DFT results

Crystal & Case & Method & Remark & Result \\
\hline
decomposition of HCHO* into CH$_2$* and O* over Ru(0001) with MeCp preadsorbed at 1.9 × 10¹⁴ cm⁻² & 1.59 nm² cell & harmonic transition-state theory on optB88-vdW//rev-vdW-DF2 & the same calculation in rev-vdW-DF2 missed its lab check on clean surfaces' barriers & log10 of the forward rate constant in s⁻¹ at 200 °C 5.1; log10 of the forward rate constant in s⁻¹ at 300 °C 6.5; log10 of the forward rate constant in s⁻¹ at 400 °C 7.5; base-10 logarithm of the per-site reverse rate constant in s⁻¹ at 300 °C and unit coverages -2.0 \\
the reaction tmeda* → CH3N(CH3)CH2CHN(CH3)CH3* + H* on Al-terminated NiAl(100) & tmeda: tetramethylethylenediamine & harmonic transition-state theory on optB88-vdW//rev-vdW-DF2 & the same calculation in rev-vdW-DF2 missed its lab check on barriers & log10 of the forward rate constant in s⁻¹ at 200 °C 0.7; log10 of the forward rate constant in s⁻¹ at 300 °C 2.8; log10 of the forward rate constant in s⁻¹ at 400 °C 4.4; base-10 logarithm of the per-site reverse rate constant in s⁻¹ at 300 °C and unit coverages -4.4; log10 of the fraction of gas-phase collisions with the surface that lead to reaction at 300 °C -1.3 \\
reaction Ni(CH2CHCH2)(Cp)* → Ni(cyclo[CCHCHCHCH])(CH2CHCH2)* + H* on Ni-terminated δ-Ni2Si(100) (axes b < a < c) precovered with 13.4 Si per nm² & 1.05 nm² cell & harmonic transition-state theory on r2SCAN+rVV10//rev-vdW-DF2 & the same calculation in rev-vdW-DF2 missed its lab check on clean surfaces' barriers; the surface itself rearranges; DFT didn't follow the whole path; may be too fast, as any rise to the separated fragments isn't counted & log10 of the forward rate constant in s⁻¹ at 200 °C 2.6; log10 of the forward rate constant in s⁻¹ at 300 °C 4.4; log10 of the forward rate constant in s⁻¹ at 400 °C 5.6; log10 of the fraction of gas-phase collisions with the surface that lead to reaction at 300 °C 0.0 \\
the reaction Si2H6* → 2 SiH3* on Si-terminated IrSi(011) (axes b < a < c) precovered with 7.6 Si per nm² & 1.57 nm² cell & harmonic transition-state theory on rev-vdW-DF2 & this method missed its lab check on clean surfaces' barriers & log10 of the forward rate constant in s⁻¹ at 200 °C 4.3; log10 of the forward rate constant in s⁻¹ at 300 °C 5.6; log10 of the forward rate constant in s⁻¹ at 400 °C 6.5; base-10 logarithm of the per-site reverse rate constant in s⁻¹ at 300 °C and unit coverages -2.8; log10 of the fraction of gas-phase collisions with the surface that lead to reaction at 300 °C -6.1 \\